DFT results

1. Cs$_4$MgBi$_2$ (P2$_1$/c), temperature: 300: Boltzmann equation in PET-MAD, on a structure that the potential relaxed and DFT didn't share of the lattice thermal conductivity that is tunnelling between modes at 300 K by the Boltzmann equation in a learned potential 29.12 %, share of the heat-carrying phonons' scattering that is by four-phonon collisions at 300 K by the Boltzmann equation in a learned potential 20.1 %, free path beyond which half of the heat is carried at 300 K by the Boltzmann equation in a learned potential 9.2 nm, lattice thermal conductivity along a at 300 K by the Boltzmann equation in a learned potential 0.25 W/(m K), lattice thermal conductivity along b at 300 K by the Boltzmann equation in a learned potential 0.30 W/(m K), lattice thermal conductivity along c at 300 K by the Boltzmann equation in a learned potential 0.27 W/(m K)
2. Ni$_2$In$_2$O$_7$ (Fd$\bar{3}$m), (110) surface plane, spin polarisation off: r2SCAN+U surface energy 2.0 J/m²
3. WAs$_2$Te$_2$ (P3m1): DFT-HSE06 complexity factor of the holes in HSE06 1.9, hole mass in HSE06, in the lightest direction 0.32 mₑ, hole mass in HSE06, in the heaviest direction 13.35 mₑ, least vertical distance from the holes' band to the next, near its edge, in HSE06 0.68 eV, assured complexity factor of the holes in HSE06 1.9, assured density-of-states mass of the holes in HSE06 0.73 mₑ
4. InO(NO$_3$) (I$\bar{4}$): r2SCAN+rVV10 energy of formation -0.9 eV per atom
5. Mn$_7$Co (Im$\bar{3}$m): r2SCAN, from the optical spectrum plasma energy of the free electrons 4.26 eV
6. ScTiNbB$_6$ (R3m): DFT-r2SCAN calculated band gap 0.0 eV
7. Nb4C3O2 (R-3m): linear response in PBEsol electron-phonon coupling λ 0.96
8. NaMg2B6C6 (P-31m): DFT-r2SCAN energy of formation -0.1 eV per atom
9. Tc$_9$Ni (Amm2): DFT-r2SCAN phonon-limited resistivity at 300 K along the best direction in r2SCAN 43.73 μΩ cm, ratio of the highest to the lowest resistivity by direction in r2SCAN 1.55, phonon-limited resistivity at 77 K by Ziman's formula in r2SCAN 7.78 μΩ cm, rise of the phonon-limited resistivity with temperature at 300 K in r2SCAN 0.364 % per K, Drude lifetime of the electrons at 300 K in r2SCAN 4.2 fs, plasma energy in r2SCAN 4.65 eV
10. AgCoPtO4 (Imma), (001) surface, no spin: DFT-r2SCAN (remark: may be polar) surface energy 1.4 J/m²
11. FeSi$_2$ (Cmce): strained cells' stresses (r2SCAN) longitudinal modulus, as AMSET was given it 394 GPa
12. TiW$_3$ (Fm$\bar{3}$m): DFT-r2SCAN shear modulus 89 GPa, Young's modulus 241 GPa
13. Mg$_3$As$_2$ (P4$_2$/nmc): HSE06 with spin-orbit coupling where it matters, averaged at 300 K mean hole mass in HSE06 1.14 mₑ
14. Ga(SeO4)F (Pnma): DFT-HSE06 calculated least direct gap 4.90 eV, density 4.29 g/cm³
15. La3Al (Pm-3m): r2SCAN+rVV10 energy of formation -0.2 eV per atom
16. ZnSnSb$_2$ (R32): DFT-r2SCAN energy of formation 0.1 eV per atom
17. La$_5$Ge$_3$N (P6$_3$/mcm), (11$\bar{2}$2) surface plane: DFT-r2SCAN surface energy 0.8 J/m²
18. BeCN2 (Amm2): r2SCAN+rVV10 volume 9 Å³ per atom
19. Hf$_2$CrC$_3$ (P6$_3$/mmc): DFT-r2SCAN net moment 0.0 μB per atom
20. Ta$_2$NbRe$_2$ (I4/mmm), spin-orbit: if heavy: the Boltzmann equation for a metal (on r2SCAN's electron-phonon coupling, with PBEsol's spin-orbit correction) phonon-limited resistivity at 300 K in r2SCAN, with any correction for spin-orbit coupling 4.65 μΩ cm, phonon-limited resistivity at 300 K along the best direction 3.92 μΩ cm, ratio of the highest to the lowest resistivity by direction 1.90, mean free path of electrons at 300 K in r2SCAN, with any correction for spin-orbit coupling 38.6 nm, Drude lifetime of the electrons at 300 K in r2SCAN, with any correction for spin-orbit coupling 44.3 fs, resistivity at 300 K of a square wire 8 nm wide in r2SCAN, with any correction for spin-orbit coupling 23.9 μΩ cm
21. RaGaSi$_5$ (Pnma): r2SCAN, from the Fermi surface mean plasma frequency 3.46 eV
22. Mg2NiZnGeSi (Pmm2), (100) surface, no spin: DFT-r2SCAN surface energy 1.1 J/m²
23. WMn$_3$B$_4$ (P2$_1$/m): DFT-r2SCAN calculated band gap 0.0 eV
24. TaCu$_3$ (P4/nmm): r2SCAN, quasi-harmonic to first order mean Grüneisen parameter at 300 K by r2SCAN 1.91, thermal pressure coefficient at 300 K by r2SCAN 5.74 MPa/K